formula & space group & method & r2SCAN-calculated K$_{Reuss}$ at 300 K [GPa] \\
\hline
MoSc$_2$Si$_2$ & No. 127 & r²SCAN, Reuss's bound at 300 K & 126.3 \\